Simulation summary

1. MoTe2, 2D slab, bilayer, 0° twist, Te atop Te: DFT-LDA binding energy of the two layers 0.081 J/m²